Calculated properties

| compound | system | theory | remark | transition level above valence band of monolayer WSe2 (+2/+1) [eV] | transition level below conduction band of monolayer WSe2 (+2/+1) [eV] | transition level above valence band of amorphous Al2O3 (+2/+1) [eV] | transition level below conduction band of amorphous Al2O3 (+2/+1) [eV] |
|---|---|---|---|---|---|---|---|
| V_O near the a-Al2O3/1L-WSe2 interface | 2.5 Å from interface 2 in a-Al2O3, coordinated by 3 Al | HSE06+D3(BJ) | one site in one model; a metastable level; not converged with the cell's size; a lower structure may be missing; this method missed its lab check | 1.00 | 0.75 | 3.25 | 2.19 |